First-principles data

Sc3NiZn2 (P4/mmm) by r²SCAN => heat of formation -0.44 eV per atom
ordered Cs0.5Li2.5Bi (#156) by r²SCAN => heat of formation -0.58 eV per atom
Hf4AsC2S (#187) by MACE-MPA-0 (machine-learned potential) => heat of formation -1.19 eV per atom
SrCaLi2P2 (P-3m1) by GGA-PBEsol => heat of formation -1.03 eV per atom
Zr3Mn3Co3SiGe2 (Imm2) by optB88-vdW (remark: doubtful: it includes the strain energy of another functional's geometry) => heat of formation -0.34 eV per atom
K2HgTe2 (#139) by PBEsol+D3(BJ) => heat of formation -0.61 eV per atom
NaIn3Sb2Te2 (#115) by r²SCAN => heat of formation -0.48 eV per atom
rhombohedral Al4C3 (R-3m) by MACE-MPA-0 (machine-learned potential) => heat of formation -0.13 eV per atom; vs experiment: formation enthalpy = -208.8 kJ/mol (298.15 K)
LaSc2Ga3 (#123) by r²SCAN => heat of formation -0.64 eV per atom
Ba3CaN2O (#123) by r²SCAN => heat of formation -1.05 eV per atom
Sn5PbSi4Ge2 (P1) by GGA-PBEsol => heat of formation 0.14 eV per atom
L12 TaIr3 by WC => heat of formation -0.69 eV per atom
CrCoSe2 (#162) by GGA-PBEsol (remark: doubtful) => heat of formation -0.21 eV per atom
B2NAs (#122) by r²SCAN => heat of formation -0.15 eV per atom
In2SiS (#166) by RPA@r2SCAN => heat of formation -0.09 eV per atom
Ag3TaSe4 (#215) by optB88-vdW => heat of formation -0.35 eV per atom